single Cl atom inserted into amorphous Ru₃₇Ta₃₇N₂₆, average over simulation cells, lowest-energy site half occupied, in equilibrium with Cl₂ treated as an ideal gas / r2SCAN (remark: not checked against measurements; a most stable site has a host atom moved to another place, and a lower one may have been missed; a site's energy may be too low, if the glass itself settled; a learned potential made the glass) / decimal logarithm of the gas-phase pressure in bar at 25 °C 2.7 / decimal logarithm of the gas-phase pressure in bar at 100 °C 4.0 / decimal logarithm of the gas-phase pressure in bar at 400 °C 6.1
single O atom inserted into amorphous WN, mean across models, occupation ½ of the energetically most favourable site, ideal triplet O₂ gas / RPBE on rescaled r²SCAN geometries (remark: not checked against measurements; a most stable site has a host atom moved to another place, and a lower one may have been missed; the glass itself settled at a site, which makes this unsure; a learned potential made the glass) / decimal logarithm of the gas-phase pressure in bar at 25 °C -63.7 / decimal logarithm of the gas-phase pressure in bar at 100 °C -48.9 / decimal logarithm of the gas-phase pressure in bar at 400 °C -22.8
single N atom inserted into amorphous Ru₃₇Ta₃₇N₂₆, average over simulation cells, lowest-energy site half occupied, in equilibrium with N₂ treated as an ideal gas / RPBE on rescaled r²SCAN geometries (remark: not checked against measurements; a learned potential made the glass) / decimal logarithm of the gas-phase pressure in bar at 25 °C -15.3 / decimal logarithm of the gas-phase pressure in bar at 100 °C -10.3 / decimal logarithm of the gas-phase pressure in bar at 400 °C -1.7
single N atom inserted into amorphous W₆₄B₂₀N₁₆, average over simulation cells, lowest-energy site half occupied, in equilibrium with N₂ treated as an ideal gas / RPBE on rescaled r²SCAN geometries (remark: not checked against measurements; a site's energy may be too low, if the glass itself settled; a most stable site has a host atom moved to another place, and a lower one may have been missed; a cell of the glass isn't fully settled; a learned potential made the glass) / decimal logarithm of the gas-phase pressure in bar at 25 °C -14.5 / decimal logarithm of the gas-phase pressure in bar at 100 °C -9.8 / decimal logarithm of the gas-phase pressure in bar at 400 °C -1.4